1. O vacancy near the amorphous Al₂O₃/amorphous InGaZnO₄ interface, at a depth of 4.3 Å in amorphous Al₂O₃ from interface 1, 4-fold coordinated by Al: r2SCAN (remark: one site in one model; shallow levels aren't counted; includes a wider rearrangement of the stack; a lower structure may be missing) stable charge across the gap of amorphous InGaZnO4 2 e
2. an O vacancy with added S near the interface of amorphous SiO2 on amorphous InGaZnO4 (model 2), 0.5 Å into the amorphous InGaZnO4 from interface 2: TASK (remark: one site in one model; shallow levels aren't counted) stable charge across the gap of amorphous InGaZnO4 0.00 e